Ga1 Mn1 Ru2 [R-3m, no. 166], -1.5% biaxial strain in the (10-10) plane / PBEsol+DMFT / largest lasting moment of a d shell in the paramagnet: 2.788 μB / largest instantaneous moment of a d shell: 3.124 μB
Ga2 S1 Ti6 [Fm-3m, no. 225] / DFT-PBEsol / energy of formation: -0.56 eV per atom
CaS2C2O6H6 [R-3] / rev-vdW-DF2 / volume: 13.6 Å³ per atom
Ag1 Hf1 Sc1 Se4 [Imma, no. 74] / MACE-MPA-0+D3(BJ) (machine-learned potential) / bulk modulus: 63 GPa
Co1 Fe5 Ni3 Pt1 [P4mm, no. 99], -0.8% biaxial strain in the (001) plane / DFT-PBEsol / strain normal to the (001) plane: 0.959 %
Ag1 Ni2 Pt2 Ru3 [Pmm2, no. 25] / DFT-r2SCAN / density of states within about 0.4 eV of the Fermi level: 1.152 states/eV per atom / energy relative to the I4mm order: -91.13 meV/atom
F2 H3 N1 O1 S1 Si1 [P-1, no. 2], at 0.5 GPa / HSE06+D3 / calculated smallest direct gap: 7.310 eV
Sn2NiF6 [P-3], no spin / BEEF-vdW (remark: doubtful: it includes the strain energy of another functional's geometry) / energy relative to the ferromagnetic start: 1277 meV per Ni atom